r²SCAN+rVV10//rev-vdW-DF2 gives the reaction PF2O* → PFO* + F* on Ru(0001) (remark: not checked against measurements) an energy of reaction with all species adsorbed separately of 0.16 eV.